DFT results

Cr2OSBr2 (space group Pmm2, orthorhombic) by DFT-LDA => largest atomic spin magnetic moment 3.213 μB